First-principles data

Within HISS, the (110) face of Ba4Mg3Ag (#123) (slab thickness = 14.8 Å) is found to have a density of states within about 0.2 eV of the Fermi energy of 0.808 states/eV per atom.
Within r2SCAN+rVV10, the (11-20) face of CrN2 (#187) (slab thickness = 6.7 Å) (remark: doubtful: it includes the strain energy of another functional's geometry) is found to have a surface energy of 2.80 J m⁻².
Within PBEsol, the (001) face of Mn2Co (#141) (slab thickness = 20.8 Å) (remark: not the ground state; doubtful) is found to have a mean distance to the closest neighbouring atom of 2.418 Å, a slab thickness between the outermost nuclei of 19.54 Å and a minimum atomic pair distance r_min of 2.398 Å.
The (001) surface of SiGe (C2/m) (13.4 Å film, hydrogen-capped) was studied in PBEsol (remark: doubtful: the cell's symmetry or starting geometry may have kept it from a lower structure), where its calculated energy gap equals 0.93 eV. In experiments on Si0.5Ge0.5 (alloy, amorphous), the optical gap is 1.45 eV (film, hydrogenated a-Si,Ge:H, about 50 at.% Ge, glow discharge, Tauc plot).
Within r2SCAN, the (110) face of MgZrCo2 (#225) (slab thickness = 6.5 Å) is found to have a density of states within about 0.2 eV of the Fermi energy of 0.882 states/eV per atom.
The (001) face of Ti3Rh2Pt2 (#12) (slab thickness = 12.6 Å) was studied in r2SCAN+SOC (remark: doubtful: it includes the strain energy of another functional's geometry), where its surface energy equals 2.07 J m⁻².
In4PN3 (P63mc) was studied in SCAN (remark: doubtful: it includes the strain energy of another functional's geometry), where its energy of mixing ΔE_mix (reference states: InN and InP, both in space group P63mc) equals 91.46 meV/atom.
Within HSE06, PbCd3Se2TeS (#42) (remark: doubtful: the cell and its end members may not have kept one structure) is found to have an energy of mixing ΔE_mix (reference states: PbCd3Se2Te2 and PbCd3Se2S2, both in space group Pmm2) of -1.574 meV/atom.